vdW-DF2 gives rhombohedral HgCdSTe [R3m] (remark: without LO-TO splitting) a top zone-centre optical mode of 221 cm⁻¹.

SevenNet-0 (machine-learned potential) gives tetragonal CaLaMn4As4 [P4/mmm] (remark: without LO-TO splitting) a top zone-centre optical mode of 250 cm⁻¹.

MACE-MPA-0 (machine-learned potential) predicts that cubic Mg2SnSe4 [Fd-3m] (remark: without LO-TO splitting) has a top zone-centre optical mode of 254 cm⁻¹.

DFT-PBEsol predicts that AgF2H [R-3m] (+2% biaxial strain in the (0001) plane, other dimensions held) (remark: without LO-TO splitting) has a top zone-centre optical mode of 1508 cm⁻¹.

DFT-PBEsol gives orthorhombic GaAlNSb [Pmc21] (remark: without LO-TO splitting) a top zone-centre optical mode of 723 cm⁻¹.

DFT-r2SCAN predicts that tetragonal FeCoGa [I4mm] (remark: doubtful; without LO-TO splitting) has a top zone-centre optical mode of 288 cm⁻¹.

MACE-MPA-0 (machine-learned potential) gives orthorhombic Ag2TiSe3 [Cmc21] (remark: without LO-TO splitting) a top zone-centre optical mode of 296 cm⁻¹.

r2SCAN+D3(BJ) gives triclinic C26H10N4 [P-1] (at 2 GPa) (remark: without LO-TO splitting) a top zone-centre optical mode of 3225 cm⁻¹.

PET-OMat-S (machine-learned potential) predicts that W2Ru7Co [P3m1] (remark: without LO-TO splitting) has a top zone-centre optical mode of 248 cm⁻¹.

rigid-ion Morse (force field) predicts that Li2BaGeO4 [I-42m] (remark: without LO-TO splitting) has a top zone-centre optical mode of 817 cm⁻¹.

rVV10 predicts that C5H5N3O [P-1] (remark: without LO-TO splitting) has a top zone-centre optical mode of 3460 cm⁻¹.

DFT-PBEsol predicts that LiNbOsSn [F-43m] (remark: without LO-TO splitting) has a top zone-centre optical mode of 420 cm⁻¹.